| Formula | System | Method | Remark | Result |
|---|---|---|---|---|
| amorphous InZnO_x (In/Zn = 1/1) | Zn atom (bonded to 4 O; 3.40 Å from the defect) at an O vacancy (charge +2; the missing O was bonded to 1 In and 2 Zn; nearest metals Zn at 2.0 Å, In at 2.1 Å, Zn at 2.4 Å, Zn at 3.4 Å and Zn at 3.4 Å) | HSE06 on r²SCAN geometries | such values missed their lab check; a learned potential made the glass; includes a lasting rearrangement of the glass | ⁶⁷Zn quadrupolar coupling constant C_Q 23.8 MHz |
| a-In–Ga–Zn–O with cation ratio In:Ga:Zn = 1:3:2 | Zn atom (bonded to 4 O; 3.30 Å from the defect) at an O vacancy (charge +2; the missing O was bonded to 1 In and 2 Ga; nearest metals In at 2.2 Å, Ga at 2.4 Å, Ga at 2.8 Å, Ga at 2.9 Å and Zn at 3.0 Å) | HSE06 on r²SCAN geometries | such values missed their lab check; a learned potential made the glass | ⁶⁷Zn quadrupolar coupling constant C_Q 27.0 MHz |
| a-In–Ga–Zn–O with cation ratio In:Ga:Zn = 1:1:4 | Zn atom (with a share of the trapped electrons; neighbours O at 2.00, 2.01 and 2.03 Å; nearest metal Zn at 2.61 Å; 1.9 Å from the defect) at an O vacancy (charge 0; the missing O was bonded to 4 Zn; nearest metals Zn at 1.6 Å, Zn at 1.9 Å, Zn at 1.9 Å, Zn at 3.0 Å and In at 3.6 Å) | HSE06 on r²SCAN geometries | such values missed their lab check; a learned potential made the glass | ⁶⁷Zn quadrupolar coupling constant C_Q 17.2 MHz; electric-field-gradient (EFG) asymmetry η 0.38 |
| amorphous GaZnO_x (Ga/Zn = 1/1) | Zn atom (bonded to 4 O; 3.89 Å from the defect) at an O vacancy holding one H (charge -1; as H on metal; the missing O was bonded to 2 Ga and 1 Zn; nearest metals Ga at 1.2 Å, Ga at 1.8 Å, Zn at 2.1 Å, Ga at 3.4 Å and Ga at 3.7 Å) | HSE06 on r²SCAN geometries | such values missed their lab check; a learned potential made the glass; metals trap two of the electrons | ⁶⁷Zn quadrupolar coupling constant C_Q 25.8 MHz |
| amorphous In-Ga-Zn oxide (In:Ga:Zn = 1:4:1) | Zn atom (bonded to 5 O; 3.87 Å from the defect) at an O vacancy holding one H (charge -1; as H on metal; the missing O was bonded to 1 In and 2 Ga; nearest metals In at 1.7 Å, Ga at 1.9 Å, Ga at 1.9 Å, Ga at 3.2 Å and Ga at 3.6 Å) | LAK on r²SCAN geometries | such values missed their lab check; a learned potential made the glass; metals trap two of the electrons, and in HSE06 such forms are almost never as stable as charge +1 | ⁶⁷Zn quadrupolar coupling constant C_Q 18.8 MHz |
| amorphous In-Zn oxide (In:Zn = 1:5) | Zn atom (bonded to 4 O; 3.77 Å from the defect) at an O vacancy (charge +2; the missing O was bonded to 2 In and 2 Zn; nearest metals In at 2.4 Å, In at 2.5 Å, Zn at 2.6 Å, Zn at 2.6 Å and Zn at 3.4 Å) | r²SCAN | such values missed their lab check; a learned potential made the glass | ⁶⁷Zn quadrupolar coupling constant C_Q 15.6 MHz; electric-field-gradient (EFG) asymmetry η 0.34 |
| amorphous InGaZnO4 (cooled at 3 K/ps) | Zn atom (bonded to 4 O; 3.45 Å from the defect) at an O vacancy with one H 2.1 Å away (charge -1; as H on metal; the missing O was bonded to 2 In, 1 Ga and 1 Zn; the metals nearest to the vacant site are In at 1.3 Å, In at 2.1 Å, Ga at 2.3 Å, Zn at 2.7 Å and Ga at 3.4 Å) | r²SCAN | such values missed their lab check; a learned potential made the glass; metals trap two of the electrons, and in HSE06 such forms are almost never as stable as charge +1 | ⁶⁷Zn quadrupolar coupling constant C_Q 26.0 MHz; electric-field-gradient (EFG) asymmetry η 0.68 |
| amorphous Ga-Zn oxide (Ga:Zn = 1:5) | Zn atom (bonded to 4 O; 3.32 Å from the defect) at interstitial H (charge -1; as H on metal; nearest metals Zn at 1.7 Å, Zn at 1.7 Å, Ga at 2.9 Å, Zn at 3.2 Å and Zn at 3.2 Å) | r²SCAN | such values missed their lab check; a learned potential made the glass; usually not the lowest form at this charge | ⁶⁷Zn quadrupolar coupling constant C_Q 18.9 MHz; electric-field-gradient (EFG) asymmetry η 0.82 |
| amorphous GaZnO_x (Ga/Zn = 2/1) | Zn atom (bonded to 5 O at 1.93 to 2.28 Å), defect-free, quenched sample 5 | r²SCAN with semicore states | such values missed their lab check; a learned potential made the glass; the sign means little, as η is near 1 | ⁶⁷Zn quadrupolar coupling constant C_Q -33.8 MHz |
| amorphous Ga-Zn oxide (Ga:Zn = 1:2) | Zn atom (bonded to 4 O; 3.65 Å from the defect) at an O vacancy (charge +2; the missing O was bonded to 4 Zn; nearest metals Zn at 2.2 Å, Zn at 2.6 Å, Zn at 2.8 Å, Ga at 3.1 Å and Zn at 3.3 Å) | HSE06 on r²SCAN geometries | such values missed their lab check; a learned potential made the glass; includes a lasting rearrangement of the glass | ⁶⁷Zn quadrupolar coupling constant C_Q 25.7 MHz |
| amorphous InZnO_x (In/Zn = 1/2) | Zn atom (bonded to 4 O; 2.35 Å from the defect) at interstitial H (charge -1; as a hydroxyl; nearest metals Zn at 2.2 Å, Zn at 2.4 Å, Zn at 2.5 Å, In at 2.7 Å and In at 2.7 Å) | LAK on r²SCAN geometries | such values missed their lab check; a learned potential made the glass; metals trap two of the electrons, and in HSE06 such forms are almost never as stable as charge +1; includes a lasting rearrangement of the glass | ⁶⁷Zn quadrupolar coupling constant C_Q -10.3 MHz |
| a-In–Ga–Zn–O with cation ratio In:Ga:Zn = 2:1:3 | Zn atom (bonded to 4 O at 1.90 to 2.06 Å), defect-free, quenched sample 4 | LAK on r²SCAN geometries | such values missed their lab check; a learned potential made the glass | ⁶⁷Zn quadrupolar coupling constant C_Q 11.5 MHz |
| a-In–Ga–Zn–O with cation ratio In:Ga:Zn = 2:1:1 | Zn atom (bonded to 3 O; to 4 O without the defect; 1.57 Å from the defect) at an O vacancy with one H 3.1 Å away (charge -1; as H on metal; the missing O was bonded to 1 Ga and 2 Zn; the metals nearest to the vacant site are Zn at 1.6 Å, Ga at 1.6 Å, Zn at 2.2 Å, Zn at 2.6 Å and In at 3.3 Å) | r²SCAN | such values missed their lab check; a learned potential made the glass; the structure isn't a minimum in HSE06; it may ionize in a larger cell; metals trap two of the electrons, and in HSE06 such forms are almost never as stable as charge +1 | ⁶⁷Zn quadrupolar coupling constant C_Q 29.3 MHz; electric-field-gradient (EFG) asymmetry η 0.67 |
| amorphous In-Ga-Zn oxide (In:Ga:Zn = 2:3:1) | Zn atom (with a share of the trapped electrons; neighbours O at 2.04, 2.05 and 2.29 Å; nearest metal Ga at 2.54 Å; 1.56 Å from the defect) at an O vacancy with one H 2.5 Å away (charge -1; as H on metal; the missing O was bonded to 2 Ga and 1 Zn; the metals nearest to the vacant site are Ga at 1.4 Å, Zn at 1.6 Å, Ga at 2.9 Å, Ga at 3.4 Å and Zn at 3.4 Å) | LAK on r²SCAN geometries | such values missed their lab check; a learned potential made the glass; metals trap two of the electrons, and in HSE06 such forms are almost never as stable as charge +1 | ⁶⁷Zn quadrupolar coupling constant C_Q 23.5 MHz; electric-field-gradient (EFG) asymmetry η 0.38 |
| amorphous In-Ga-Zn oxide (In:Ga:Zn = 5:1:6) | Zn atom (bonded to 6 O; 3.68 Å from the defect) at an O vacancy (charge 0; the missing O was bonded to 1 In, 1 Ga and 2 Zn; nearest metals Ga at 1.4 Å, Zn at 1.6 Å, Zn at 1.7 Å, In at 2.7 Å and Zn at 3.3 Å) | LAK on r²SCAN geometries | such values missed their lab check; a learned potential made the glass | ⁶⁷Zn quadrupolar coupling constant C_Q -18.0 MHz |
| a-In–Ga–Zn–O with cation ratio In:Ga:Zn = 1:3:6 | Zn atom (bonded to 4 O at 1.94 to 2.02 Å), defect-free, quenched sample 5 | r²SCAN with semicore states | such values missed their lab check; a learned potential made the glass | ⁶⁷Zn quadrupolar coupling constant C_Q 18.4 MHz |
| amorphous GaZnO_x (Ga/Zn = 5/1) | Zn atom (bonded to 4 O; 3.96 Å from the defect) at an O vacancy holding two H (charge +2; as one H on metal and a hydroxyl; the missing O was bonded to 3 Ga; nearest metals Ga at 1.6 Å, Ga at 2.6 Å, Ga at 3.0 Å, Ga at 3.3 Å and Ga at 3.3 Å) | r²SCAN | such values missed their lab check; a learned potential made the glass | ⁶⁷Zn quadrupolar coupling constant C_Q 37.4 MHz; electric-field-gradient (EFG) asymmetry η 0.71 |
| a-In–Ga–Zn–O with cation ratio In:Ga:Zn = 4:1:1 | Zn atom (bonded to 4 O at 1.88 to 2.05 Å), defect-free, quenched sample 7 | r²SCAN with semicore states | such values missed their lab check; a learned potential made the glass | ⁶⁷Zn quadrupolar coupling constant C_Q 21.8 MHz |
| a-In–Ga–Zn–O with cation ratio In:Ga:Zn = 3:2:1 | Zn atom (bonded to 4 O at 1.89 to 2.21 Å), defect-free, quenched sample 3 | LAK on r²SCAN geometries | such values missed their lab check; a learned potential made the glass | ⁶⁷Zn quadrupolar coupling constant C_Q 45.2 MHz |
| amorphous InZnO_x (In/Zn = 5/1) | Zn atom (bonded to 4 O; to 5 O without the defect; 2.55 Å from the defect) at interstitial H (charge -1; as a hydroxyl; nearest metals Zn at 2.5 Å, In at 2.7 Å, In at 2.9 Å, In at 2.9 Å and In at 3.1 Å) | LAK on r²SCAN geometries | such values missed their lab check; a learned potential made the glass; it may ionize in a larger cell; metals trap two of the electrons, and in HSE06 such forms are almost never as stable as charge +1; includes a lasting rearrangement of the glass | ⁶⁷Zn quadrupolar coupling constant C_Q -22.0 MHz |
| amorphous InZnO_x (In/Zn = 1/3) | Zn atom (bonded to 5 O at 2.01 to 2.31 Å), defect-free, quenched sample 7 | LAK on r²SCAN geometries | such values missed their lab check; a learned potential made the glass | ⁶⁷Zn quadrupolar coupling constant C_Q 11.7 MHz |
| amorphous InZnO_x (In/Zn = 2/1) | Zn atom (bonded to 4 O; 3.10 Å from the defect) at two interstitial H from a split H2 (charge 0; as one H on metal and a hydroxyl; the metals nearest to either H are Zn at 1.7 Å, In at 2.1 Å, In at 2.6 Å, In at 2.8 Å and In at 2.9 Å) | LAK on r²SCAN geometries | such values missed their lab check; a learned potential made the glass; the sign means little, as η is near 1 | ⁶⁷Zn quadrupolar coupling constant C_Q -16.8 MHz |
| a-In–Ga–Zn–O with cation ratio In:Ga:Zn = 5:1:3 | Zn atom (bonded to 5 O at 2.00 to 2.17 Å), defect-free, quenched sample 5 | r²SCAN with semicore states | such values missed their lab check; a learned potential made the glass | ⁶⁷Zn quadrupolar coupling constant C_Q -21.5 MHz |
| a-In–Ga–Zn–O with cation ratio In:Ga:Zn = 3:1:1 | Zn atom (bonded to 4 O; 3.99 Å from the defect) at an O vacancy (charge +2; the missing O was bonded to 1 In and 2 Ga; nearest metals Ga at 2.1 Å, Ga at 2.2 Å, In at 2.8 Å, In at 3.4 Å and In at 3.5 Å) | HSE06 on r²SCAN geometries | such values missed their lab check; a learned potential made the glass | ⁶⁷Zn quadrupolar coupling constant C_Q -11.5 MHz |
| a-In–Ga–Zn–O with cation ratio In:Ga:Zn = 1:2:1 | Zn atom (bonded to 5 O; 3.85 Å from the defect) at interstitial H (charge +1; as a hydroxyl; nearest metals Ga at 2.4 Å, Ga at 2.5 Å, Zn at 2.9 Å, In at 3.1 Å and Ga at 3.2 Å) | HSE06 on r²SCAN geometries | such values missed their lab check; a learned potential made the glass | ⁶⁷Zn quadrupolar coupling constant C_Q -13.4 MHz |
| a-In–Ga–Zn–O with cation ratio In:Ga:Zn = 4:2:3 | Zn atom (bonded to 4 O; 4.00 Å from the defect) at an O vacancy with one H 3.5 Å away (charge -1; as H on metal; the missing O was bonded to 3 In and 1 Zn; the metals nearest to the vacant site are In at 1.9 Å, In at 2.2 Å, In at 2.2 Å, In at 2.4 Å and Zn at 2.9 Å) | LAK on r²SCAN geometries | such values missed their lab check; a learned potential made the glass; it may ionize in a larger cell; metals trap two of the electrons, and in HSE06 such forms are almost never as stable as charge +1; the sign means little, as η is near 1 | ⁶⁷Zn quadrupolar coupling constant C_Q -18.1 MHz |